Simulation summary

Q: What does DFT (PBEsol) give for rhombohedral B2CdO6Zr [R-3, #148] (+2% biaxial strain in the (0001) plane, other dimensions held)?
A: The electron band mass is 0.60 m_0.

Q: What does DFT (r2SCAN) give for an isolated sheet of MgO8Sn6Zn (+4% biaxial strain in its plane)?
A: The electron band mass is 0.51 m_0.

Task: estimate the DFT (PBEsol) result for hexagonal CdSe2Zn [P6_3mc, #186] (+3% biaxial strain in the (0001) plane).
Answer: electron band mass 0.07 m_0

Task: estimate the DFT (LDA) result for ScInN2 [R-3m].
Answer: electron band mass 0.70 m_0

Task: estimate the DFT (PBEsol) result for CaTaNbO6 [F-43m].
Answer: electron band mass 0.37 m_0

Task: estimate the DFT (PBE) result for 8H-CSi (+1.6% biaxial strain in the (0001) plane, other dimensions held).
Answer: electron band mass 0.39 m_0
In the lab, unstrained CSi (6H, P63mc) shows an electron mass of 0.61 m_e.

Q: What does DFT (PBEsol) give for an isolated sheet of Sb2SeTe2 (-1.5% uniaxial strain along a shortest lattice vector)?
A: The electron band mass is 0.11 m_0.

Q: What does DFT (PBEsol) give for tetragonal AlN2Sc [P-4m2, #115]?
A: The electron band mass is 0.61 m_0.

Task: estimate the DFT (PBE) result for tetragonal O3PbTi [P4mm, #99] (-1.6% uniaxial strain along [110]) (remark: doubtful).
Answer: electron band mass 0.89 m_0

Q: What does DFT (r2SCAN) give for tetragonal Al2BaO6Ti [P4/mmm, #123]?
A: The electron band mass is 1.04 m_0.

Q: What does vdW-DF-cx give for orthorhombic Cd3Hg3Mg2S8 [P222, #16]?
A: The electron band mass is 0.12 m_0.

Task: estimate the DFT (PBEsol) result for monoclinic CdLi2O4Si [C2/m, #12].
Answer: electron band mass 0.44 m_0

Task: estimate the DFT (PBEsol) result for monoclinic MgO2Zn [Pm, #6] (-1% biaxial strain in the (010) plane).
Answer: electron band mass 0.26 m_0

Task: estimate the DFT (PBE) result for orthorhombic GePdPtSiZr2 [Pmm2, #25].
Answer: electron band mass 0.80 m_0

Task: estimate the DFT (PBE) result for tetragonal Al2As3Ga [I-4m2, #119] (+3% biaxial strain in the (110) plane).
Answer: electron band mass 0.06 m_0

Task: estimate the r2SCAN+D3(BJ) result for beta-P4S5 (+1.5% uniaxial strain along [001]) (remark: doubtful).
Answer: electron band mass 0.87 m_0